Calculated properties

Task: estimate the ωB97M-V without VV10//ωB97X-D3(BJ) result for gaseous IrCl(OH) (name: chloro(hydroxo)iridium) (remark: not checked against measurements).
Answer: mean electronic polarisability at zero frequency 8.71 Å³

Task: estimate the optB88-vdW//rev-vdW-DF2 result for IrCl(CO)3* + SiH3* → Ir(CO)3* + SiH3Cl* on Ir(111) (remark: this method puts whole depositions too far uphill).
Answer: energy of reaction with all species adsorbed separately 0.62 eV

Task: estimate the r²SCAN-D4/SMD//B3LYP-D4 result for the aqueous cleavage of the In-O bond of In(OH)2(H2O)-OZn(OH)(H2O)2 (a cluster model of an oxide of In, Ga, Zn or Sn, such as IGZO or ITO) by oxalic acid (3 additional explicit water molecules, 1 M etchant, pathway in which the metal first binds the incoming group) (remark: this method missed its lab check; includes the metal's uptake of water; the metal may hold too few waters; forms with a further bridge, which can be much lower, were left out).
Answer: G(product complex) − G(separated reactants) at 25 °C -77.3 kJ mol⁻¹

Task: estimate the r²SCAN result for regular network O atom close to the interface in model 2 of amorphous SiO2 on amorphous InGaZnO4 (1.7 Å into the amorphous SiO2 from interface 1, total charge +1, reaction: O-H → H on another O, sought towards the channel's middle) (remark: one path at one site in one model; not checked against measurements).
Answer: Ea,rev 1.12 eV

Q: What does r²SCAN+rVV10 give for the band of the antisymmetric Ge-H stretch of GeH3 bonded to Si (mixed with the antisymmetric Ge-H stretch of GeH3 bonded to Ge; 2 modes per cell) at the reacting site after the step Ge2H6(g) → GeH3* + GeH3* (at neighbouring atoms of two dimers in one row (bare Si and bare Ge)) on otherwise H-covered Si(001)-2×1 (2.4 nm² cell) (remark: the product may have lower forms)?
A: The d_avg of the bonds involved in the stretching mode is 1.529 Å, the k∥ (Cartesian, interatomic, along the bond) is 15.7 eV/Å² and the portion of the band attributable to the stated motion is 71 %.

Task: estimate the GGA-PBEsol result for Sn at the coincidence-site interface joining Mo(110) to TiN(001) (area per solute 0.84 nm², supercell with 12:10 surface cells, rotation angle 26.2°, in-plane strains in TiN of -1.9% and -4.1%) (remark: the same calculation in r2SCAN missed its lab check; an idealized interface, with no sites tried inside the TiN; the fracture surfaces are metastable).
Answer: Δ(2γ_int) per solute atom in the Rice-Wang model, solute on the Mo fracture surface (negative = embrittling) -2.13 eV

Q: What does r²SCAN give for an In atom (with a share of the trapped electrons; neighbours O at 2.08, 2.18 and 2.18 Å; nearest metal In at 2.87 Å; 2.18 Å from the defect) at an O vacancy (charge 0; the missing O was bonded to 3 In and 1 Ga; nearest metals In at 2.2 Å, Ga at 2.2 Å, In at 2.4 Å, In at 2.8 Å and In at 3.0 Å) in amorphous InGaZnO4 of low density (5.53 g/cm³) (remark: not checked against measurements; a learned potential made the glass; with the core hole its sign may differ)?
A: The initial-state In 1s core-level binding energy shift relative to the In average in the defect-free film is 1.00 eV and the initial-state contribution to the In 1s binding energy shift, referenced to the same atom with no defect present is 0.85 eV.

Q: What does CCSD(T)//ωB97X-D3(BJ) give for the gas-phase dissociative ionization e⁻ + MgMe → Mg⁺ + CH3 + 2 e⁻ (remark: not checked against measurements)?
A: The minimum energy thermochemically required for the reaction at 0 K is 8.64 eV.

Q: What does rev-vdW-DF2 give for SiH3(NMe2) adsorbed on bare Cu(100) (coverage 0.99 per nm², intact) (remark: the same calculation in r2SCAN+rVV10 missed its lab check)?
A: The electronic adsorption energy ΔE_ads, exothermic negative is -1.01 eV.

Task: estimate the r²SCAN result for an O atom (neighbours Ga at 1.83 Å (which has 4 O), Zn at 1.93 Å (4 O), Zn at 2.00 Å (4 O); 2.56 Å from the defect) at interstitial H (charge 0; as H on metal; nearest metals Zn at 1.9 Å, Zn at 1.9 Å, Zn at 2.8 Å, Ga at 2.9 Å and Ga at 3.4 Å) in Ga-Zn-O in the amorphous phase (Ga:Zn at. ratio 1:2) (remark: a learned potential made the glass; the structure isn't a minimum in HSE06; this form is never the stable one in HSE06).
Answer: ¹⁷O isotropic hfcc -9.7 MHz, principal value of A(¹⁷O) with the smallest magnitude -1.1 MHz, intermediate-magnitude principal value of the ¹⁷O hyperfine tensor -1.2 MHz and largest-magnitude principal value of the ¹⁷O hyperfine tensor -26.8 MHz

Q: What does r²SCAN with HSE06 band edges give for Si on O's site in HfZrO4 (Cmmm) (on the 4g site with 1 Hf + 2 Zr neighbours at a mean 2.10 Å) (remark: an unsure finite-size correction)?
A: The zero-phonon line for electron capture in charge state +5 is 2.82 eV, the reorganization energy for electron capture by the q = +5 defect is 1.87 eV and the free-to-bound emission linewidth at 300 K (electron capture in charge state +5) is 0.77 eV.

Task: estimate the transition-state theory on r²SCAN+rVV10 result for the reaction PhPO3H2 → C6H6O3P* + H* (by O-H scission; PhPO3H2 = phenylphosphonic acid) on amorphous HfO2 with 6.7 OH per nm² (1.19 nm² cell, gas at 10 Pa) (remark: this method missed its lab check on sticking probabilities; no saddle was found; one patch of a glass that a learned potential made; the product can fall back, so it assumes a further step that takes 1 s).
Answer: log10 of the net rate per site in s⁻¹ at 150 °C, for this reaction in the absence of competing ones 4.3, log10 of the net rate per site in s⁻¹ at 250 °C, for this reaction in the absence of competing ones 4.3, log10 of the net rate per site in s⁻¹ at 350 °C, for this reaction in the absence of competing ones 3.5 and log10 of the net rate per site in s⁻¹ at 450 °C, for this reaction in the absence of competing ones 0.8

Task: estimate the r²SCAN+rVV10 result for free-standing monolayer h-BN with a four-atom hole (one N and its three neighbours) whose 6 rim atoms are replaced by O (68-atom supercell of the sheet).
Answer: E_HOMO vs. vacuum -6.24 eV and E_LUMO vs. vacuum -0.85 eV

Q: What does HSE give for an O vacancy near the interface of SiO2 on Si0.75Ge0.25(110) strained to Si (4.7 Å into the amorphous SiO2 from interface 2, at a site bonded to 2 Si) (remark: one site in one model; one charge is only metastable; this method missed its lab check; includes rebonding)?
A: The configuration-coordinate difference ΔQ between the +1 and 0 charge states is 18.9 amu^½ Å.

Q: What does RPBE//rev-vdW-DF2 give for the adsorption system SiH2OC(CH3)(CHC(CH3)(O)) on rhodium (211) (remark: the same calculation in rev-vdW-DF2 missed its lab check; some starts fell apart, so it may be short-lived)?
A: The formation energy w.r.t. CH4(g) + H2O(g) + SiH4(g) + H2(g) is 4.47 eV.

Q: What does optB88-vdW//rev-vdW-DF2 give for the conversion of adsorbed MoF5 and adsorbed SiCl3 into adsorbed MoF4 and adsorbed SiCl3F on Si-terminated Mo3Si(110) (remark: the same calculation in rev-vdW-DF2 missed its lab check; further bonds break past the saddle)?
A: The activation energy Ea (reference: reactants adsorbed separately) is 0.82 eV.

Task: estimate the RPBE + dilute-defect thermodynamics with r²SCAN vibrations result for Vac_Ni in NiAl (Pm-3m) (remark: the same calculation in r2SCAN missed its lab check on diffusion in compounds).
Answer: base-10 logarithm of the equilibrium number of defects per lattice site at 400 °C in the stoichiometric compound -4.9, log10 of the equilibrium defect concentration per lattice site at 400 °C with 0.2 at.% excess Al -2.4 and log10 of the equilibrium defect concentration per lattice site at 400 °C with 0.2 at.% excess Ni -6.2

Q: What does rev-vdW-DF2 give for a bilayer of α-In2Se3 (fourfold side down) on α-In2Se3 (fourfold side up) in AcBbA BcCaB stacking (at +1% biaxial strain, sites lettered from the bottom, anions in capitals) (remark: not checked against measurements; a layer's own planes slip at some shifts, so it may keep its form only by symmetry)?
A: The electrostatic potential difference (vacuum above minus vacuum below) is -6.3 mV, the interlayer shear mode of rigid layers is 12.4 1/cm, the layer-breathing phonon frequency with the layers treated as rigid is 21.4 1/cm and the change in average atomic-site electrostatic potential from the bottom layer to the top layer is -6.7 mV.

Task: estimate the LAK on r²SCAN geometries result for Sn-doped β-Ga2O3 (C2/m, 4.17% of Ga sites substituted, 1.6×10²¹ cm⁻³) (ordered array of neutral impurities, 6 nearest-neighbor O, pure host's r2SCAN lattice, local symmetry Cs, spin-orbit coupling neglected) (remark: the same calculation in HSE06 missed its lab check).
Answer: increase in the optical gap ΔEg,opt (undoped host, rigid bands, equal electron density) 1.350 eV, Drude effective mass of the dopant-free host with as many conduction electrons, modelled with rigid bands 0.483 mₑ and unscreened plasma energy of the undoped host in the rigid-band approximation at the same electron concentration 2.13 eV

Q: What does r²SCAN-D4//ωB97X-D3(BJ) give for the gas-phase dissociation HfCl2(OMe)2 → HfCl2(OMe) + OCH3 (remark: not checked against measurements)?
A: The BDE(0 K) is 5.05 eV.

Q: What does r²SCAN+rVV10 give for Pca21-phase Hf0.5Zr0.5O2 doped with 12.5% Y and 6.25% Ge (cation-site basis) and containing 3.12% compensating O vacancies (O-site basis) (cell relaxed to zero stress, single Hf13Zr13Y4Ge2O62 SQS, all units switched together via the tetragonal structure) (remark: not checked against measurements; the tetragonal structure is distorted; the reversed state isn't stable)?
A: The barrier height to the tetragonal (t) phase is 19.8 meV per formula unit.

Q: What does r²SCAN+rVV10//rev-vdW-DF2 give for the reaction CCHCHCO* → CCHCHC* + O* on Ni(111) (remark: not checked against measurements)?
A: The energy of reaction with all species adsorbed separately is -0.48 eV.

Q: What does ωB97M-V//ωB97X-D3(BJ) give for gaseous GeMeEt (name: ethyl(methyl)germanium) (remark: not checked against measurements)?
A: The vertical ionization energy is 8.10 eV, the AIE is 7.69 eV, the electron affinity (vertical) is 0.40 eV, the AEA is 0.52 eV and the anion VDE is 0.55 eV.

Task: estimate the RPBE//rev-vdW-DF2 result for the MoO(CH2CHCHCH2)/Mo(110) adsorption system (remark: the same calculation in rev-vdW-DF2 missed its lab check; close to its periodic image, so may depend on the cell's size).
Answer: formation energy referenced to solid Mo and gas-phase CH4, H2O and H2 3.29 eV